GaN in P63mc, neutral Li interstitial, under +4.5% of biaxial strain in the (0001) plane, 36-atom cell, N-rich by GGA-PBE → E_f 1.3 eV
MgZn₂S₂Se in P3m1, (11-20) facet, t_film = 3.9 Å by PBE0@PBE → calculated direct band gap 4.622 eV
MgSnBi2 in R3m by SevenNet-l3i5 (machine-learned potential) → cell volume per atom 40 Å³/atom
ordered Si₂.₅Ge₀.₅N₄ in Cc, Al on the Si site (Al_Si) (site 2 of 5), 1 of 10 replaced by GGA-PBEsol (remark: doubtful: the cell isn't fully relaxed) → total spin moment ms of the cell 0.499 μB, maximum local spin moment 0.127 μB
GeSb₂Se₄ in R-3m, neutral Ge antisite on the Se site (Ge_Se) (next to 3 Ge and 3 Se), 28 atoms/cell by r2SCAN+rVV10 → electronic DOS in a window of about ±0.4 eV centered on the Fermi energy 0.342 states/eV per atom
ordered Si₀.₅Sn₀.₅ in Ama2, Al on the Si site (Al_Si) (3-fold site), 1 of 16 replaced by GGA-PBEsol → a 5.266 angstrom, lattice constant b 6.168 angstrom, unit cell dimension c 10.45 angstrom, mean distance between the dopant and the closest atom 2.526 angstrom, ΔV/V (per-atom volumes) -0.105 %
In2AlP2As in P3m1 by LDA → calculated direct band gap 0.270 eV
4H-SiC, P on the C site (P_C) (site 2 of 2), (0001)-oriented, in-plane biaxial strain of -1%, 1 of 16 sites doped by MACE-MPA-0 (machine-learned potential) → substitution energy E_sub 2.7 eV